compound	symmetry	method	D(E_F) [per eV per atom]
Ru2Ba3O9	R-3c	r2SCAN	0.48
InPt3	I4/mmm	r2SCAN	0.67
Ta3MnGa2C2	P3m1	r2SCAN	0.35
AlCuAg2	P4mm	r2SCAN	0.24